formula	case	theory	remark	result
amorphous HfO2 film surface with an areal OH density of 6.7/nm²	reaction O-H* + HfCp(NMe2)3 → O-Hf(C5H5)(NMe2)2* + HNMe2 (HfCp(NMe2)3 = (cyclopentadienyl)tris(dimethylamido)hafnium) at a full inhibitor layer of 3-hexyne (bound by hexyne + H* → C6H11*; 2.5 per nm²), less one molecule per cell,, 1.19 nm² cell, gas at 10 Pa	transition-state theory on rev-vdW-DF2//r2SCAN+rVV10	not checked against measurements; one patch of a glass that a learned potential made; with estimated vibrations	Arrhenius activation energy referenced to the adsorbed state at 250 °C 0.74 eV; lg(k/s⁻¹) for the reaction starting from the adsorbed state, 250 °C 4.3; log10 of the probability of reaction per gas-surface collision at 250 °C -7.1
Ba-substituted polar orthorhombic Hf0.5Zr0.5O2 with Ba on 3.12% of cation sites and 1.56% of the O sites vacant to compensate it	(001) film at -2% biaxial strain, one quasi-random Zr16Hf15BaO63 cell	r2SCAN+rVV10	-	calculated density 8.325 g/cm³; effective infrared-active mode frequency 320 cm-1